{"formula": "β-Si3N4(0001) with respective NH2 and NH surface densities of 6.0 and 6.0 nm⁻²", "case": "reaction N-H* + SiMe2(OMe)2 → N-SiMe2(OMe)* + MeOH (first ligand exchange), cell area 1.50 nm²", "xc": "r²SCAN+rVV10", "TS bond length of the new H-O bond [Å]": 1.34, "TS bond length of the new Si-N bond [Å]": 1.82, "saddle-point distance R(N···H) of the bond broken in the reaction [Å]": 1.17, "saddle-point distance R(Si···O) of the bond broken in the reaction [Å]": 2.25, "lower bound for the imaginary frequency ν‡ at the saddle point [cm⁻¹]": 585}
{"formula": "hydroxylated anatase TiO2(001) surface with a terminal OH density of 4.7 nm⁻²", "case": "reaction O-H* + O-Ti(OEt)3* → (O)2Ti(OEt)2* + EtOH (later ligand exchange; following O-H* + Ti(OEt)4 → O-Ti(OEt)3* + EtOH; the grafted Ti is bonded to one O and one OH of the surface), 1.28 nm² supercell", "xc": "r²SCAN+rVV10", "d(H–O) at the TS (bond formed) [Å]": 1.26, "R(O-H) in the transition-state geometry, bond broken [Å]": 1.15, "transition-state interatomic distance of the Ti–O bond broken in the reaction, smaller of two values [Å]": 2.08, "R(Ti-O) in the transition-state geometry, longer of the two bonds broken [Å]": 3.70, "lower bound on the imaginary vibrational wavenumber of the transition state [cm⁻¹]": 536}
{"formula": "α-cristobalite SiO2(101) with 4.9 single silanols per nm²", "case": "reaction O-H* + VOCl3 → O-VCl3(OH)* (addition across a double bond), 1.63 nm² cell", "xc": "r²SCAN+rVV10", "d(H–O) at the TS (bond formed) [Å]": 1.46, "d(V–O) at the TS (bond formed) [Å]": 1.91, "R(O-H) in the transition-state geometry, bond broken [Å]": 1.05, "lower bound on the imaginary vibrational wavenumber of the transition state [cm⁻¹]": 196}